Simulation summary

H2PO4⁻-assisted reaction Si(OSiH3)2(OH)-OSiH3 + H2O (aq, Si-O cleavage, SiO2 cluster model), 3 added explicit waters, c(etchant) = 1 mol/L, along the associative path by ωB97M-V/SMD//B3LYP-D4 (remark: this method missed its lab check) => Gibbs energy of the reactant complex relative to the separated reactants (25 °C) 16.3 kJ/mol, Gibbs energy of the first transition state relative to the separated reactants (Si-O forms, 25 °C) 58.8 kJ/mol, Gibbs energy of the first intermediate relative to the separated reactants (adduct, 25 °C) 56.1 kJ/mol, Gibbs energy of the second transition state relative to the separated reactants (H transfer, 25 °C) 57.8 kJ/mol, Gibbs energy of the second intermediate relative to the separated reactants (adduct, 25 °C) 50.6 kJ/mol, Gibbs energy of the third intermediate relative to the separated reactants (adduct, 25 °C) 57.4 kJ/mol
interstitial S atom at the asymmetric Σ75 interface joining (3 -4 0) and (2 -11 10) faces of fcc Cu grains, 52.2° misorientation, site no. 45 of 62 in order of increasing energy from a machine-learning potential, 1.04 solutes per nm² by DFT-PBEsol (remark: not checked against measurements; the solute changed the boundary's structure) => segregation energy from its most stable site in bulk Cu (negative if bound) -0.22 eV
sinoite (disilicon dinitride oxide), C–P complex (CN–PSi), charge 0, atom: N with 1 P at 1.67 Å and 2 Si at 1.74 to 1.77 Å, 1.7 Å from the defect by PBEsol ΔSCF on r2SCAN geometries (remark: such values missed their lab check) => core-level N 1s binding-energy shift (relative to the perfect crystal) 0.59 eV
low-density amorphous structure of InGaZnO4 at 5.24 grams per cubic centimetre, interstitial H (charge 0; as H on metal; nearest metals In at 2.3 Å, Ga at 3.1 Å, In at 3.1 Å, Zn at 3.2 Å and In at 3.2 Å) by HSE06 on r2SCAN geometries (remark: not checked against measurements; a learned potential made the glass; this form is never the stable one in HSE06) => standard deviation of the whole ESR pattern from In, Ga and H hyperfine splittings 33.5 mT, standard deviation of the whole ESR pattern from In, Ga and H hyperfine splittings (without the nucleus that adds most) 23.0 mT, participation ratio of the spin (as a share of a cell of about 170 atoms) 0.016